Calculated properties

Ca₂Pd₄SnGe₃ (P-4m2), Si_{Ge} (4-fold site), substitution level 1/12 / r²SCAN+SOC / DOS within ~0.4 eV of EF 0.456 states/eV per atom
Au₄Cu₂Zn₃ (C2/m), (001) slab, film 11.8 angstroms in thickness / r²SCAN (remark: doubtful: the k-mesh, or the interpolation on it, may be too coarse) / DOS within ~0.2 eV of EF 0.254 states/eV per atom
Ba2SrSnTe4 (Amm2) / HSE06 / calculated band gap 1.5 eV
CaMgCu2P2 (P-3m1) / GGA-PBEsol / bulk elastic modulus 85 GPa
FePtNi (C2) / HSE06 / calculated band gap 0.0 eV
TiCoCu₂ (Fmmm) / PBEsol+DMFT / maximum long-time d-shell magnetic moment in the paramagnetic phase 0.068 μB / largest instantaneous d-shell magnetic moment 1.635 μB / quasiparticle mass renormalization 1.170
MoSi2-type Au₂Al, Ga_{Al}, substitution level 1/16 / AM05 / DOS within ~0.4 eV of EF 0.241 states/eV per atom
SrInClBr2 (P21/m), (010) surface, 7.1 Å film / HSE06 / electron affinity χ 1.9 eV
MgO₂ (Pa-3), Ga_{Mg}, substitution level 1/16 / r²SCAN / substitutional energy 4.2 eV
Pt₄NiCu₅ (C2/m), (100) slab, film 13.0 angstroms in thickness / EAM (force field) / surface energy 2.7 J/m²
Co₂PtNiCu₄ (P3m1) / r²SCAN+rVV10 (remark: doubtful: it includes the strain energy of another functional's geometry) / formation energy from the elements 0.1 eV per atom
NaAgV₂O₄F₄ (P2/c) / HSE06 / calculated largest gap near EF 3.622 eV / calculated energy of the lowest unoccupied state relative to the highest occupied state 3.622 eV
CdSb₂ (P-3m1), (0001) slab, film 16.4 angstroms in thickness / HSE06 / work function φ 5.2 eV
Ba₂TaRuO₆ (P4/mmm), neutral V_{O} (next to 1 Ru and 1 Ta), 30-atom host supercell / GGA-PBEsol / DOS within ~0.4 eV of EF 0.210 states/eV per atom / spin polarisation near the Fermi level 9.41 % / total spin magnetic moment of the cell 0.996 μB / largest local magnetic moment (spin contribution) 0.594 μB
YRu₆P₄ (P-6m2), neutral V_{Ru} (11-fold site), 33-atom host supercell / HSE12s / DOS within ~0.4 eV of EF 0.346 states/eV per atom
Hf3Se4Te2 (C2/m), sheet, 1 layer / r²SCAN+D3(BJ) / electron affinity χ 4.8 eV